First-principles data

According to PBEsol ΔSCF on r2SCAN+rVV10 geometries, a surface Al atom (bonded to F and 3 O, and to 2 F of the adsorbate; 3.4 Å below the adsorbate-free surface's top heavy atom) beside intact adsorbed WF6 on F-terminated amorphous Al₂O₃ (7.2 F nm⁻²) (0.90 nm⁻² coverage) (remark: its lab check passed, but had no case like this; one small patch, and a learned potential made the glass; the surface is metastable, as it has a lower form; a bond of the surface opens) has an Al 2p3/2 BE shift from the substrate signal of 0.27 eV.